Calculations on Sn on a lattice site (SnAg) (site 1 of 2) in 4H-elemental silver [P6₃/mmc] (site fraction 1/36) with DFT (PBEsol) (remark: doubtful) yield a substitution energy of -0.5 eV. Calculations on Ni at the Si position (NiSi) in Ru₂Si [Pnma] (site fraction 1/8) with optB88-vdW (remark: doubtful: it includes the strain energy of another functional's geometry) yield a substitution energy of 1.7 eV. With hybrid DFT (HSE06), we obtain for Bi substituting for Mg in Mg2Pb3S5 [C2/m] (1 in 6) (remark: doubtful: it includes the strain energy of another functional's geometry) a substitution energy of 3.0 eV. Calculations on Ga substituting for Sn (site 2 of 4) in Sn2Si2Ge3 [Cm] (1 in 12) with PET-OMAD-S (machine-learned potential) yield a substitution energy of -0.2 eV.